LDA run on Ta4SbS7 (space group P-6m2), middle dopant pair finished: electronic density of states near the Fermi level (within about 0.4 eV) = 0.613 states/eV per atom
rSCAN run on Pt2InS3 (space group P-3m1), point defect Cd(In), 16.7% Cd-doped finished: electronic density of states near the Fermi level (within about 0.4 eV) = 0.273 states/eV per atom
PBEsol run on Nb6SnS8 (space group P-3) finished: electronic density of states near the Fermi level (within about 0.4 eV) = 0.354 states/eV per atom
MS2 run on MoVPt2Se8 (space group P2) (remark: doubtful) finished: electronic density of states near the Fermi level (within about 0.4 eV) = 0.316 states/eV per atom, near-E_F spin polarization = -26.11 %, largest local spin magnetic moment μ_spin = 1.463 μB
PBEsol run on MgRhSb (space group F-43m), point defect In(Mg), substituted fraction x = 1/8 finished: electronic density of states near the Fermi level (within about 0.4 eV) = 0.573 states/eV per atom
r2SCAN+SOC run on ReIr4 (space group I4/m) finished: electronic density of states near the Fermi level (within about 0.4 eV) = 0.835 states/eV per atom
HSE06 run on Ta3B2 (space group P4/mbm), point defect Se(B), substituted fraction x = 1/12 finished: electronic density of states near the Fermi level (within about 0.4 eV) = 0.198 states/eV per atom
r2SCAN run on MgHf2Ga9 (space group P4/mmm), point defect Ti(Hf), substituted fraction x = 1/8 finished: electronic density of states near the Fermi level (within about 0.4 eV) = 0.377 states/eV per atom
rVV10 run on TaW3S7Te (space group P1) (remark: doubtful: it relaxed to a cell whose proportions differ from the given one's by over 8%) finished: electronic density of states near the Fermi level (within about 0.4 eV) = 0.309 states/eV per atom
PBEsol run on SrPt2GaGe (space group P4/nmm), neutral Ga interstitial, 30-atom cell finished: electronic density of states near the Fermi level (within about 0.4 eV) = 0.455 states/eV per atom
SOGGA run on Zr5C4N (space group C2/m), neutral point defect Va(C) (site 2 of 2), 30-site supercell finished: electronic density of states near the Fermi level (within about 0.4 eV) = 0.232 states/eV per atom
r2SCAN run on HfZrCN (space group P3m1), neutral point defect Va(Zr) (next to 3 C and 3 N), 32-site supercell finished: electronic density of states near the Fermi level (within about 0.4 eV) = 0.285 states/eV per atom
r2SCAN run on Ba2GeBi5 (space group I4mm), neutral point defect Va(Ge), 32-site supercell (remark: doubtful: the cells may differ in a second way, such as a distortion that only some of them made, so their differences needn't come from the stated change) finished: electronic density of states near the Fermi level (within about 0.4 eV) = 0.471 states/eV per atom
WC run on UNi3Pt2 (space group Imm2) finished: electronic density of states near the Fermi level (within about 0.4 eV) = 1.290 states/eV per atom
r2SCAN+SOC run on β-Nb2C, point defect B(C) (site 2 of 2), substituted fraction x = 1/9 finished: electronic density of states near the Fermi level (within about 0.4 eV) = 0.489 states/eV per atom
PBEsol run on L12 TaCo3, point defect In(Co), substituted fraction x = 1/24 finished: electronic density of states near the Fermi level (within about 0.4 eV) = 1.002 states/eV per atom